Calculated properties

MoNbS3Se (P1) by r2SCAN+D3(BJ) -> volume 19.1 A^3/atom
BaCoO8V2 (P-3) by SevenNet-0 (machine-learned potential) (remark: doubtful: it relaxed to a cell whose proportions differ from the given one's by over 8%) -> volume 14.5 A^3/atom
TiV5 (Cmmm) by DFT-r2SCAN -> volume 13.9 A^3/atom
GaAl4P2Sb2As (C2) by DFT-HSE06 -> volume 24.2 A^3/atom